diamond-cubic germanium, defect pair of substitutional N and F in an interstitial position (N_{Ge}–F_{i}), at the measured lattice, charge 0, C1 but nearly Cs symmetry, local vibrational mode: the highest of 4, mainly a stretch of Ge-F by GGA-PBEsol (remark: the structure may be metastable in r2SCAN) => harmonic vibrational frequency (64-site supercell, single k-point) 590 1/cm
AlN(0001) with 3/4 ML of F (1 ML = one per top-layer Al atom), surface Al atom (bonded to 3 N; 2.1 Å below the adsorbate-free surface's top heavy atom) beside intact adsorbed AlMe3, adsorbed at an areal density of 1.00/nm² by r2SCAN ΔSCF on r2SCAN+rVV10 geometries (remark: its lab check passed, but had no case like this; the slab has an unscreened polarization field; a bond of the surface opens) => final-state (screening) contribution to the Al 2p3/2 binding energy shift from the substrate line 0.21 eV
the reaction CH3OH* → CH3O* + H* on Ir(111) precovered with 2.5 Me-amd per nm², 1.61 nm² cell, Me-amd: N,N'-dimethylacetamidinate by harmonic transition-state theory on optB88-vdW//rev-vdW-DF2 (remark: the same calculation in rev-vdW-DF2 missed its lab check on clean surfaces' barriers) => log10 of the forward rate coefficient in s⁻¹ at 200 °C 5.4, log10 of the forward rate coefficient in s⁻¹ at 300 °C 6.4, log10 of the forward rate coefficient in s⁻¹ at 400 °C 7.2, log10(k_rev/s⁻¹) at 300 °C, per site at unit coverages 8.5
MoO2BrF + HF → MoO2F2 + HBr (gas-phase protonolysis) by ωB97X-D3(BJ) => new Mo–F bond length in the first product 1.84 Å, Mayer bond order of the first product's new molybdenum–fluorine bond 0.82, Hirshfeld charge of Mo in the first product 1.10 e, length of the newly formed H–Br bond in the second product 1.42 Å, Mayer bond order of the new H-Br bond in the second product 0.99